First-principles data

## low-density non-crystalline InGaZnO$_{4}$ (mass density 5.53 g/cm³), In atom (with a share of the trapped electrons; neighbours O at 2.13, 2.14 and 2.53 Å; nearest metal Ga at 2.77 Å; 3.12 Å from the defect) at interstitial H (charge -1; as a hydroxyl; nearest metals Ga at 2.4 Å, Zn at 2.5 Å, In at 3.1 Å, Ga at 3.4 Å and Zn at 3.6 Å)
r²SCAN results
remark: a learned potential made the glass; metals trap two of the electrons, and in HSE06 such forms are almost never as stable as charge +1; includes a lasting rearrangement of the glass
additional s electron count in the atom's sphere compared with its defect-free value: 0.22

## the reaction SiCH3* → CH3* + Si* on Ir(111)
rev-vdW-DF2 results
d(C–Si) at the transition state for the bond being cleaved: 2.18 angstrom
absolute value of the transition-state imaginary frequency, frozen slab: 258 cm-1
net Bader charge of the adsorbate at the transition state: 0.85 e
ΔZPE‡ (forward): -0.06 eV

## dissociation of Al(acac)I2* into Al(acac)I* and I* on Al/Rh-terminated RhAl(110), acac: acetylacetonate
RPBE//rev-vdW-DF2 results
remark: this method puts whole depositions too far uphill; an adsorbate has partly split; a pose with a barely broken bond is lower
Δ$_{r}$E for separately adsorbed species: 0.01 eV

## amorphous In-Ga-Zn oxide (In:Ga:Zn = 1:3:2), O atom (neighbours Ga at 1.85 Å (which has 4 O), Ga at 1.93 Å (4 O), Ga at 2.05 Å (5 O)), defect-free, quenched sample 2, 1 eV broadening, energy scale calibrated to ZnO's measured peak
r2SCAN with a full core hole results
remark: such values missed their lab check; a learned potential made the glass
E$_{onset}$ (O K-edge, σ = 0.25 Mb): 532.67 eV
O K-edge XAS intensity-weighted average energy (IWAE, 528–548 eV): 538.55 eV
photon energy of the 1st of 3 absorption maxima at the oxygen K edge: 534.5 eV
energy of the 2nd of 3 peaks in the O K-edge XANES: 537.6 eV
O K-edge absorption peak energy (3rd of 3 peaks): 541.1 eV

## Mo$_{3}$Si (molybdenum silicide) (No. 223), Si_Mo antisite paired with an Mo interstitial, lowest such form found
RPBE + dilute-defect thermodynamics with r2SCAN vibrations results
remark: not checked against measurements
log10 c$_{eq}$ (per lattice site) at 400 °C, stoichiometric composition: -39.6
base-10 logarithm of the equilibrium number of defects per lattice site at 400 °C in off-stoichiometric material with 0.2 at.% excess molybdenum: -45.8
base-10 logarithm of the equilibrium number of defects per lattice site at 400 °C in off-stoichiometric material with 0.2 at.% excess silicon: -33.3

## NiAs-type SnIr
PBEsol results
remark: not checked against measurements
(ρ₀λ)_a, constant mean free path: 9.82 ×10⁻¹⁶ Ω m²
c-axis ρ₀λ figure of merit in the constant-mean-free-path approximation: 14.2 ×10⁻¹⁶ Ω m²
orientation-averaged ρ₀λ figure of merit in the constant-mean-free-path approximation: 10.9 ×10⁻¹⁶ Ω m²

## gaseous Ru(PH3)⁺, quartet, cation of: (phosphine)ruthenium
B2GP-PLYP-D3(BJ)//ωB97X-D3(BJ) results
remark: the doublet is spin-contaminated, so the true gap may differ much
electronic energy difference E(doublet) − E(quartet): 0.64 eV

## N at the Σ17 (530)[001] symmetric tilt grain boundary in bcc Mo, one solute atom per 0.87 nm²
r²SCAN results
remark: only its sign was checked against measurements
change in ideal work of separation per segregant atom, Rice-Wang thermodynamic model, segregant at its most favourable site on either fracture surface (negative if embrittling): -0.81 eV
solute-induced change in work of separation, with the solute at its most stable site on either fracture surface: -0.15 J/m2

## Ni_Si in NbSi$_{2}$(10-12) (Si termination, depth 4.1 Å)
RPBE on rescaled rev-vdW-DF2 geometries results
remark: the same calculation in rev-vdW-DF2 missed its lab check on pure metals
substitution energy relative to bulk Si and ferromagnetic bulk Ni: 1.24 eV

## amorphous SiO$_{2}$ surface with OH at an areal density of 4.1 nm⁻², surface O atom (bonded to Si, and to Si of the adsorbate; 0.4 Å below the adsorbate-free surface's top heavy atom) beside the adsorbed product of the step O-H* + Si(nPr)Cl3 → O-Si(nPr)Cl2* + HCl, coverage 0.69 per nm²
r2SCAN+rVV10 results
remark: one small patch, and a learned potential made the glass; the surface is metastable, as it has a lower form; the product may have lower forms
O-Si bond distance: 1.61 angstrom
O–Si bond length to the adsorbate: 1.61 angstrom

## wurtzite Ga0.75Sc0.25N with La on 8.33% of the cation sites, stress-free, one quasi-random Ga32Sc12La4N48 cell, single domain
HSE06 results
remark: not checked against measurements
elastic constant C$_{11}$: 257 GPa
elastic constant C$_{12}$: 133 GPa
elastic constant C$_{13}$: 111 GPa
elastic constant C$_{33}$: 228 GPa
elastic constant C$_{44}$: 70 GPa

## hydroxylated monoclinic HfO$_{2}$(001) slab carrying 7.6 bridging OH groups per square nanometer, band of the bend of OH bonded to two Hf (the 2nd highest in wavenumber of 3 such; one mode per cell) at the reacting site before the step O-H* + SiMe3(NMe2) → O-SiMe3* + HNMe2, 1.1 nm² cell
r2SCAN+rVV10 results
remark: not checked against measurements
IR band intensity per simulation cell (electric field along the surface normal): 11 km/mol

## gaseous GaF2I⁺, doublet, cation of: difluoroiodogallium
ωB97X-D3(BJ) results
Ga Hirshfeld charge: 0.84 e
Hirshfeld charge on each F atom: -0.22 e
I Hirshfeld charge: 0.60 e
Hirshfeld spin population on the Ga atom: 0.02
Hirshfeld spin population ρ$_{spin}$ of each F: 0.00
Hirshfeld spin population on the I atom: 0.97

## rutile SnO$_{2}$ (No. 136), rhodium atom occupying a tin lattice site
r²SCAN results
Bader charge of the Rh atom in charge state +1: 1.90 e
Bader charge of the Rh atom in charge state 0: 1.73 e
Bader charge of the Rh atom in charge state -1: 1.47 e

## Si (No. 227), in tension along [210], other stresses relaxed
HSE06 on r2SCAN geometries results
remark: on a coarse k-mesh that may miss the band edges
band gap at the r2SCAN maximum stress: 0.00 eV

## H at a subsurface interstitial site of the Ni/Si-terminated NiSi(111) surface, axes b < a < c, the most weakly bound atom of an adsorbed layer of 10.4 H atoms/nm² (8 per cell), with the others left on the surface, most stable site 2.15 to 4.3 Å deep
BEEF-vdW on rescaled rev-vdW-DF2 geometries results
remark: the same calculation in rev-vdW-DF2 missed its lab check on pure metals; reference state: metastable, as a structure with two adatoms bonded lies lower
ΔE relative to on-surface H: 0.99 eV